DFT results

| crystal | symmetry | system | functional | remark | result |
|---|---|---|---|---|---|
| an extra Mg atom in phosphosilicate glass with one P to eight Si | - | mean over cells' lowest sites | r2SCAN+rVV10 on r2SCAN geometries | not checked against measurements; the glass is a bond-switching model | (0/+2) defect level above the top of the valence band 2.55 eV |
| free-standing 2H-MoS2 monolayer with Pd at the Mo site | - | - | r2SCAN+rVV10 | such values missed their lab check | (−1/0) defect level above the top of the valence band 1.32 eV; (−1/0) defect level below the bottom of the conduction band 0.45 eV; CTL (0/-1) w.r.t. vacuum -4.84 eV; (−2/−1) defect level above the top of the valence band 2.37 eV; (−2/−1) defect level below the bottom of the conduction band -0.60 eV; CTL (-1/-2) w.r.t. vacuum -3.79 eV |
| an extra Ru atom in amorphous Ga2O3 | - | mean over cells' lowest sites | r2SCAN+rVV10 on r2SCAN geometries | not checked against measurements; a learned potential made the glass; charge or spin leaves the guest in some cells; an electronic state is unsure | (+2/+3) defect level above the top of the valence band 1.88 eV |
| adsorbed S atom on suspended monolayer GeS with the puckered, black-phosphorus-like structure | - | - | dielectric-dependent range-separated hybrid r2SCAN | the defect holds the carrier little better than the perfect sheet does; an unsure charge correction; a charge is only barely stable; such values missed their lab check | (+1/+2) defect level above the top of the valence band 0.11 eV; (+1/+2) defect level below the bottom of the conduction band 3.35 eV; CTL (+2/+1) w.r.t. vacuum -6.03 eV |
| m-O2Zr | - | Be_Zr center | r2SCAN with HSE06 band edges | the host's gap may be too narrow; the carriers probably lie mostly on the host's atoms | (+1/+2) defect level above the top of the valence band 0.81 eV; (+1/+2) defect level below the bottom of the conduction band 4.39 eV |
| monoclinic HfO2 | P21/c, monoclinic | (V_O–Nb_Hf) defect complex, 3-coordinate O site, mean O–Hf bond length 2.08 Å, spin-only moments 1 μB (charge -2) and 2 μB (charge -3), charge -2 in a higher-lying local minimum | r²SCAN | the spin is unsure; this method missed its lab check | (−3/−2) defect level above the top of the valence band 4.42 eV; (−3/−2) defect level below the bottom of the conduction band 0.16 eV |
| N on O's site in amorphous In-Ga-Zn oxide (In:Ga:Zn = 5:1:6) | - | at an O site originally bonded to In at 2.03 Å, Zn at 2.05 Å, In at 2.09 Å, Zn at 2.44 Å | r²SCAN | a learned potential made the glass; not checked against measurements, and a related check on crystals missed; one site in one model | (−1/+1) defect level above the top of the valence band 0.97 eV |
| alpha-quartz SiO2 | P3221 | B on Si's site next to interstitial H, net spin 1 μB at charge -1 and 0 μB at charge -2 | HSE06 | one charge is never the lowest (negative U); it has rearranged away from the named sites; the pair isn't bound at some charges | (−2/−1) defect level above the top of the valence band 5.50 eV; (−2/−1) defect level below the bottom of the conduction band 2.32 eV |
| S-substitutional Zr in freestanding ML 1T-ZrS2 | - | - | rev-vdW-DF2 | a carrier spreads over the cell; the same atoms are lower as another defect; such values missed their lab check | (0/+1) defect level above the top of the valence band 0.80 eV; (0/+1) defect level below the bottom of the conduction band 0.34 eV; CTL (+1/0) w.r.t. vacuum -5.79 eV; (−1/0) defect level above the top of the valence band 1.38 eV; (−1/0) defect level below the bottom of the conduction band -0.25 eV; CTL (0/-1) w.r.t. vacuum -5.21 eV |
| AlN | - | C_i center | G0W0@r2SCAN + r2SCAN relaxation energies | a lower state may be missing; the host's gap may be too narrow; not converged with the cell's size; not checked against measurements | (+1/+2) defect level above the top of the valence band 2.33 eV; (−2/−1) defect level above the top of the valence band 4.68 eV |
| interstitial Co in amorphous HfSiO4 | - | averaged over the lowest-energy site in each cell | r²SCAN | not checked against measurements; a learned potential made the glass | (+2/+3) defect level above the top of the valence band 0.25 eV; (+1/+2) defect level above the top of the valence band 2.57 eV; (−1/+1) defect level above the top of the valence band 3.68 eV |
| GaN | - | Rh_i center, overall spin moment 1 μB when the defect charge is 0, 0 μB when it is -1, metastable arrangement when it is 0 | DD-r2SCAN | - | (−1/0) defect level above the top of the valence band 2.77 eV; (−1/0) defect level below the bottom of the conduction band 0.92 eV |